[r²SCAN on HSE06 geometries] h-BN, hydrogen at an interstitial site next to hydrogen at an interstitial site (H_i–H_i), experimental lattice parameters, q = +1, S = 1/2, approximately Cs symmetry (remark: this charge is never the stable one): total spin-up minus spin-down population of the B atoms = 0.09 electrons, total spin-up minus spin-down population of the H atoms = 0.33 electrons, total spin-up minus spin-down population of the N atoms = 0.57 electrons
[DD-PBE0 on HSE06 geometries] alpha-quartz SiO2 (P3221), B on Si's site next to Mg on Si's site, charge 0, spin 1/2, about C1 symmetry: total spin-up minus spin-down population of the B atoms = 0.00 electrons, total spin-up minus spin-down population of the Mg atoms = 0.00 electrons, total spin-up minus spin-down population of the O atoms = 1.00 electrons, total spin-up minus spin-down population of the Si atoms = 0.00 electrons